crystal & system & theory & CQ(⁶⁹Ga) [MHz] & local spin population from Voronoi analysis [electrons] \\
\hline
hexagonal GaN & complex formed by a manganese atom occupying a gallium lattice site and an oxygen atom occupying a nitrogen lattice site, charge +1, spin 2, about Cs symmetry, nucleus: Ga with 4 N at 1.94 to 1.98 Å, 3.24 Å from the atom with the most spin & DD-PBE0 on HSE06 geometries & 8.68 & 0.007 \\